Simulation summary

crystal, system, theory, remark, result
hcp Ru (10-13)[1-210] symmetric tilt grain boundary containing Mg, one solute per 0.67 nm² of boundary area, r2SCAN meta-GGA, not checked against measurements; the host has moments that may be an artifact, energy change on moving the solute from a substitutional site in bulk Ru to its most stable site on either fracture surface -2.13 eV
Al at the coincidence interface of Ru(0001) with β-Si3N4(0001), "one solute atom per 1.58 nm², matched at 25:3 surface cells, rotated by 30°, Si3N4 strained by 2.6% and 2.6%", r2SCAN meta-GGA, "not checked against measurements; an idealized interface, with no sites tried inside the Si3N4; the fracture surfaces are metastable; includes a transfer of charge that parted faces wouldn't have", "solute free-surface segregation energy, Si3N4 fracture surface vs bulk Ru substitutional site (negative if favourable) -0.67 eV"
In segregated to the coincidence interface between Ru(0001) and O-terminated alpha-quartz SiO2(0001), "one solute atom per 0.82 nm², with SiO2 strained -0.9% and -0.9% to fit a 13:4 surface-cell match at 13.9° rotation", r2SCAN meta-GGA, "not checked against measurements; an idealized interface, with no sites tried inside the SiO2; the fracture surfaces are metastable; the bare oxygen-rich face may have a lower form", "E_seg^FS, solute from a bulk substitutional site in Ru to the Ru fracture surface (negative = binding) -2.47 eV"
Mn at the coincidence interface of Ru(0001) with N-terminated WC-type TaN(0001), "one solute atom per 1.01 nm², matched at 16:13 surface cells, rotated by 13.9°, TaN strained by 2.2% and 2.2%", r2SCAN meta-GGA, "not checked against measurements; an idealized interface, with no sites tried inside the TaN; the fracture surfaces are metastable", "E_seg^FS, solute from a bulk substitutional site in Ru to the Ru fracture surface (negative = binding) -0.64 eV"